Simulation summary

the gas-phase abstraction RuCl4 + SiCl3 → RuCl3 + SiCl4 was studied in CCSD(T)//ωB97X-D3(BJ) (remark: the same calculation in ωB97M-V missed its lab check on transition metals' reaction enthalpies; a ground state's spin is unsure), where its reaction enthalpy ΔHr (298 K) equals -229.4 kJ/mol.
the gas-phase reaction AlMe2(NHiPr) → AlMe2(NH2) + propene was studied in CCSD(T)//PBE0-D3(BJ) (remark: not checked against measurements), where its ΔrH(298 K) equals 60.8 kJ/mol.
the gas-phase reaction GaMe2(iPr) → GaHMe2 + propene was studied in ωB97M(2)//PBE0-D3(BJ) (remark: not checked against measurements), where its ΔrH(298 K) equals 94.9 kJ/mol.
the gas-phase reaction Zr(CH3)2Cp2 → Zr(CH2)Cp2 + CH4 was studied in r2SCAN-D4//PBE0-D3(BJ) (remark: not checked against measurements), where its heat of reaction, ΔH, at 298 K equals 147.3 kJ/mol.
Within CCSD(T)//ωB97X-D3(BJ), the gas-phase reaction Si(CH3)3(N(CH3)2) + Si(OH)3(Si(OH)3) → Si(CH3)3(Si(OH)3) + Si(OH)3(N(CH3)2) (second reactant: a molecular model of an oxygen vacancy, which is an Si-Si bond; surface modeled: silica) (remark: not checked against measurements) is found to have a reaction enthalpy ΔHr (298 K) of -18.5 kJ/mol.
Within r2SCAN-D4//PBE0-D3(BJ), the gas-phase reaction SbH2(tBu) → SbH + isobutane (remark: not checked against measurements) is found to have a ΔrH(298 K) of 59.3 kJ/mol.
Within ωB97M(2)//PBE0-D3(BJ), the gas-phase reaction CH3C(NH)NH2 → CH3CN + NH3 (remark: not checked against measurements) is found to have a heat of reaction, ΔH, at 298 K of 25.1 kJ/mol.
Within CCSD(T)//ωB97X-D3(BJ), the gas-phase ligand exchange HfCl4 + Si2H6 → HfHCl3 + SiH3SiH2Cl (remark: not checked against measurements) is found to have a reaction enthalpy ΔHr (298 K) of 116.8 kJ/mol.
the gas-phase reaction ZnH(CF3) → Zn + CHF3 was studied in ωB97M-V//PBE0-D3(BJ) (remark: not checked against measurements), where its ΔrH(298 K) equals -40.1 kJ/mol, its free energy change ΔG for the reaction at 298 K, 1 bar equals -72 kJ/mol, its free energy change ΔG for the reaction at 500 K, 1 bar equals -93 kJ/mol and its free energy change ΔG for the reaction at 700 K, 1 bar equals -113 kJ/mol.
Within PBE0-D3(BJ), the gas-phase reaction ZnMe2 + HF → ZnMeF + CH4 (remark: not checked against measurements) is found to have a ΔrH(298 K) of -98.6 kJ/mol and a reaction entropy at 298 K and 1 bar of -13 J/(mol K).
Within ωB97M-V//PBE0-D3(BJ), the gas-phase reaction Al(N(CH3)2)(C2H5)2 → AlH(C2H5)2 + CH3NCH2 (remark: not checked against measurements) is found to have a heat of reaction, ΔH, at 298 K of 186.0 kJ/mol.
the gas-phase reaction AlH3(NMe3) + NH3 → AlH2(NH2)(NMe3) + H2 was studied in PBE0-D3(BJ) (remark: not checked against measurements), where its ΔrH(298 K) equals -61.0 kJ/mol and its reaction entropy at 298 K and 1 bar equals -21 J/(mol K).
the gas-phase reaction Zr(CH3O)(MeCp)2(CH3) → Zr(cyclo[C(CH2)CHCHCHCH])(MeCp)(CH3) + CH3OH was studied in optB88-vdW//PBE0-D3(BJ) (remark: not checked against measurements), where its heat of reaction, ΔH, at 298 K equals 228.2 kJ/mol.
the gas-phase reaction Ru(C2H5)Cp(CO)2 → Ru(C2H5)Cp(CO) + CO was studied in optB88-vdW//PBE0-D3(BJ) (remark: the same calculation in ωB97M-V missed its lab check), where its heat of reaction, ΔH, at 298 K equals 169.6 kJ/mol.
the gas-phase reaction Se(nPr)2 → SeH(nPr) + propene was studied in ωB97M(2)//PBE0-D3(BJ) (remark: not checked against measurements), where its ΔrH(298 K) equals 85.4 kJ/mol.
Within rev-vdW-DF2//PBE0-D3(BJ), the gas-phase reaction CH3CH(CH3)NCHCH3 → CH3CHNCHCH3 + CH3 (remark: not checked against measurements) is found to have a heat of reaction, ΔH, at 298 K of 301.6 kJ/mol.
the gas-phase reaction Cu(NEtMe) → CuH + MeN=CHMe was studied in ωB97M(2)//PBE0-D3(BJ) (remark: not checked against measurements), where its ΔrH(298 K) equals 56.6 kJ/mol.
the gas-phase abstraction Ru(chd)(CO)3 + NH2 → Ru(cyclo[CH2CHCHCHCHCH])(CO)3 + NH3 (chd: 1,3-cyclohexadiene) was studied in PBE0-D3(BJ)//ωB97X-D3(BJ) (remark: the same calculation in ωB97M-V missed its lab check on transition metals' reaction enthalpies), where its reaction enthalpy ΔHr (298 K) equals -82.1 kJ/mol.
Within ωB97M-V//PBE0-D3(BJ), the gas-phase reaction Te(NEt2)2 → Te(NHEt)(NEt2) + C2H4 (remark: not checked against measurements) is found to have a ΔrH(298 K) of 74.9 kJ/mol, a free energy change ΔG for the reaction at 298 K, 1 bar of 24 kJ/mol, a free energy change ΔG for the reaction at 500 K, 1 bar of -12 kJ/mol and a free energy change ΔG for the reaction at 700 K, 1 bar of -47 kJ/mol.
the gas-phase reaction GeH4 + H2S → GeH3(SH) + H2 was studied in ωB97M(2)//PBE0-D3(BJ) (remark: not checked against measurements), where its ΔrH(298 K) equals -22.7 kJ/mol.
Within CCSD(T)//ωB97X-D3(BJ), the vapor-phase conversion of MoO₂Br₂ and Zn(C₂H₅)₂ into MoO₂(C₂H₅)Br and Zn(C₂H₅)Br by exchange of ligands (remark: not checked against measurements) is found to have a reaction enthalpy ΔHr (298 K) of -55.7 kJ/mol.
the gas-phase reaction MoH2Cp2 + cyclo[OSiH2OSiH2OSiH2] → MoH(OSiH2OSiH2OSiH3)Cp2 (second reactant: a molecular model of a siloxane ring of three Si; surface modeled: silica) was studied in ωB97M-V//ωB97X-D3(BJ) (remark: not checked against measurements), where its reaction enthalpy ΔHr (298 K) equals 76.3 kJ/mol, its ΔrG(100 °C, 1 bar) equals 135.1 kJ/mol, its ΔrG(200 °C, 1 bar) equals 151.6 kJ/mol, its ΔrG(300 °C, 1 bar) equals 168.1 kJ/mol and its ΔrG(400 °C, 1 bar) equals 184.5 kJ/mol.
Within PBE0-D3(BJ), the gas-phase reaction PH2(iPr) → PH3 + propene (remark: not checked against measurements) is found to have a ΔrH(298 K) of 102.5 kJ/mol and a reaction entropy at 298 K and 1 bar of 152 J/(mol K).
Within ωB97M-V//PBE0-D3(BJ), the gas-phase reaction W(OiPr)6 → W(OH)(OiPr)5 + propene (remark: not checked against measurements) is found to have a ΔrH(298 K) of 82.7 kJ/mol, a free energy change ΔG for the reaction at 298 K, 1 bar of 20 kJ/mol, a free energy change ΔG for the reaction at 500 K, 1 bar of -25 kJ/mol and a free energy change ΔG for the reaction at 700 K, 1 bar of -69 kJ/mol.
the gas-phase ligand exchange via proton transfer NbF₅ + HN(CH₃)₂ → Nb(N(CH₃)₂)F₄ + HF was studied in PW6B95-D3(BJ)//ωB97X-D3(BJ) (remark: the same calculation in ωB97M-V missed its lab check on transition metals' reaction enthalpies), where its reaction enthalpy ΔHr (298 K) equals 37.6 kJ/mol.
the gas-phase reaction RuBr3 + NH3 → RuBr2(NH2) + HBr was studied in ωB97M(2)//PBE0-D3(BJ) (remark: not checked against measurements; a ground state's spin is unsure), where its ΔrH(298 K) equals 47.6 kJ/mol.
Within ωB97M(2)//PBE0-D3(BJ), the gas-phase reaction Si(OiPr)4 + H2S → Si(OiPr)3(SH) + iPrOH (remark: not checked against measurements) is found to have a ΔrH(298 K) of 60.2 kJ/mol.
Within r2SCAN-D4//PBE0-D3(BJ), the gas-phase reaction MoOBr2 → MoBr2 + O (remark: not checked against measurements) is found to have a heat of reaction, ΔH, at 298 K of 657.0 kJ/mol.
Within CCSD(T)//PBE0-D3(BJ), the gas-phase reaction CH3CH2CH3 → CH3CHCH3 + H (remark: not checked against measurements) is found to have a heat of reaction, ΔH, at 298 K of 411.4 kJ/mol.
Within CCSD(T)//ωB97X-D3(BJ), the vapor-phase conversion of MoO₂I₂ and SiH(CH₃)₃ into MoH(O)₂I and SiI(CH₃)₃ by exchange of ligands (remark: not checked against measurements) is found to have a reaction enthalpy ΔHr (298 K) of 39.6 kJ/mol.
the gas-phase reaction Sn(NEtMe)4 + H2S → Sn(NEtMe)3(SH) + HNEtMe was studied in PBE0-D3(BJ) (remark: not checked against measurements), where its ΔrH(298 K) equals -72.8 kJ/mol and its reaction entropy at 298 K and 1 bar equals 34 J/(mol K).
the vapor-phase conversion of PtCl₂(CO)₂ and AlH₃ into PtHCl(CO)₂ and AlH₂Cl by exchange of ligands was studied in ωB97M-V//ωB97X-D3(BJ) (remark: not checked against measurements), where its reaction enthalpy ΔHr (298 K) equals -144.9 kJ/mol, its ΔrG(100 °C, 1 bar) equals -155.3 kJ/mol, its ΔrG(200 °C, 1 bar) equals -158.1 kJ/mol, its ΔrG(300 °C, 1 bar) equals -160.9 kJ/mol and its ΔrG(400 °C, 1 bar) equals -163.7 kJ/mol.